Simulation summary

r2SCAN predicts that Ge3Si5C4 [No. 6] (-2.4% (100) biaxial strain) has a density of electronic states g(E) within roughly 0.4 eV on either side of the Fermi level of 0.168 states/eV per atom and a half-trace of the in-plane stress tensor (compression negative) of -5.364 GPa.
r2SCAN predicts that Hg4SSeTe2 [No. 156] has a cell length a of 4.470 angstrom, a cell length c of 29.29 angstrom, a density of 7.655 g/cm³, a mean nearest-neighbour distance of 2.704 angstrom, a minimum first-shell distance around Se of 2.687 angstrom and a maximum distance from Se to its first-shell neighbors of 2.717 angstrom.